crystal; system; method; remark; scatter (1σ) of the core-level O 1s binding-energy shift (over 32 sites) [eV]
InGaZnO₄ (amorphous, low density, 4.75 g/cm³); "hydroxyl's O at interstitial H (charge -1; with two electrons trapped on metals)"; LAK ΔSCF on r2SCAN geometries; "a learned potential made the glass; some sites may ionize in a larger cell; some sites include a lasting rearrangement of the glass; most sites are probably less stable than at charge +1"; 0.52